Simulation summary

| Compound | Symmetry | Case | Method | Calculated E_gap [eV] |
|---|---|---|---|---|
| CaZrO3 | R-3 | - | DD-RSH-CAM | 8.2 |
| Ga4Al2N4SbP | Cm | +3% biaxial strain in the (100) plane, other dimensions held | r2SCAN+SOC | 0.0 |